When the 10 non-hydroxyl O atoms (those within 4 Å of the defect) at interstitial H (charge -1; as a hydroxyl; nearest metals Zn at 2.3 Å, In at 2.5 Å, In at 2.6 Å, In at 3.0 Å and Ga at 3.5 Å) in a-InGaZnO4 at a low density of 5.53 g/cm³ is calculated with r2SCAN (remark: not checked against measurements; a learned potential made the glass; metals trap two of the electrons, and in HSE06 such forms are almost never as stable as charge +1; includes a lasting rearrangement of the glass; without the cell's charged background, about 0.2 eV higher per unit of positive charge), the mean initial-state O 1s binding-energy shift (relative to the same atoms without the defect) is -0.26 eV.